| crystal | symmetry | system | functional | remark | result |
|---|---|---|---|---|---|
| ordered Sn1.5Si5.5C | No. 156 | - | revTPSS | doubtful: it includes the strain energy of another functional's geometry | E_f 0.33 eV atom⁻¹ |
| Ag1 Cu1 In2 Se8 Sn2 | No. 44 | - | DFT-HSE06 | - | calculated band gap 0.69 eV |
| Sn3Se3S | P21/m | sheet, 1 layer | HISS | - | calculated smallest direct gap 1.333 eV |
| (311) L12 TiCo3 surface | - | 4.3 Å film | DFT-r2SCAN | doubtful | workfunction 4.23 eV |
| As2 Hg1 Sn1 | No. 122 | Hg_As^{0}, 32-atom cell, from the pure elements | PET-MAD-S 1.6 (machine-learned potential) | - | defect formation enthalpy ΔH_f 1.21 eV |
| Cd2 Hg1 Se1 Te2 | No. 5 | As_Te, 1 in 8 | PBEsol+D3(BJ) | - | calculated widest band gap in the vicinity of the Fermi level 0.276 eV; calculated electronic gap between occupied and empty levels 0.000 eV |
| Cr1 Ir3 | No. 221 | Ge_Cr, 1 in 8 | DFT-PBEsol | doubtful | net μ_spin per cell 7.277 Bohr magnetons |
| Mg6Pt2Ag | P-3m1 | (10-11) surface, 14.4 Å film | SevenNet-0 (machine-learned potential) | - | surface formation energy 0.63 J/m^2 |
| (001) P2 Ru4 Y1 surface | No. 136 | 3.7 Å film | HSE12s | - | electronic density of states near the Fermi level (within about 0.2 eV) 0.817 states/eV per atom |
| Al2PAs | P3m1 | Sn substituting for Al (site 5 of 8), 1 in 32 | r²SCAN+rVV10 | doubtful: the moment doesn't fit the electron count, so bands are partly filled on this k-mesh | calculated widest band gap in the vicinity of the Fermi level 0.878 eV; calculated electronic gap between occupied and empty levels 0.000 eV |
| Ag2 Ca1 Ge1 S2 Se2 | No. 5 | - | DFT-PBEsol | - | atomic volume 22.4 A^3/atom |
| Ag1 Ir4 Rh2 | No. 38 | - | PET-OMat-S (machine-learned potential) | - | E_f 0.17 eV atom⁻¹ |
| Co2 Ge1 Zn1 | No. 123 | - | DFT-PBEsol | - | atomic volume 11.4 A^3/atom |
| Al4 Cu1 Ni2 | No. 38 | - | PET-OMat-S (machine-learned potential) | - | lowest ω_opt(Γ) (< 0 if imaginary) 73.80 cm⁻¹ |
| ordered BaSb0.25As0.75 | No. 1 | - | rMS-RPBEl | doubtful: it includes the strain energy of another functional's geometry | ΔH_mix relative to BaSb (C2/m) and BaAs (C2/m) 15.88 meV atom⁻¹ |
| ordered Zr0.5Ti0.5SnS4 | No. 10 | Te_S (next to 2 Sn and 1 Zr), 1 in 16 | PET-OMat-S (machine-learned potential) | doubtful: it includes the strain energy of another functional's geometry | ΔE_sub 0.66 eV |
| ordered Mg0.75Zn0.25O | No. 215 | P_O, 1 in 16 | DFT-HSE06 | - | calculated widest band gap in the vicinity of the Fermi level 1.522 eV; calculated electronic gap between occupied and empty levels 0.605 eV; net μ_spin per cell 1 Bohr magnetons; maximum local spin moment 0.337 Bohr magnetons |
| Fe3CoNi12 | Amm2 | - | DFT-HSE06 | - | calculated band gap 0.00 eV |
| stannite Cu2CdSiTe4 | - | Bi_Te, 1 in 16 | DFT-r2SCAN | - | calculated widest band gap in the vicinity of the Fermi level 0.405 eV; calculated electronic gap between occupied and empty levels 0.000 eV |
| (11-20) Ca1 Nb1 O3 surface | No. 161 | 11.1 Å film | DFT-PBEsol | - | surface formation energy 1.30 J/m^2 |
| ordered Ga0.125Al0.875As0.5Sb0.5 | No. 160 | Sn_Sb (site 2 of 4), 1 in 12 | DFT-HSE06 | doubtful: it includes the strain energy of another functional's geometry | ΔE_sub 1.08 eV |
| (110) Fe1 Ir4 Ru1 surface | No. 47 | 4.4 Å film | MACE-MPA-0 (machine-learned potential) | - | surface formation energy 2.39 J/m^2 |
| ordered Mg0.4Cd0.6S0.8Te0.2 | No. 119 | Ga_Cd (next to 4 S), 1 in 15 | DFT-r2SCAN | - | ΔE_sub 1.35 eV |
| L12 Fe3Ni | Pm-3m | - | DFT-PBEsol | - | net spin moment 1.59 μ_B/atom |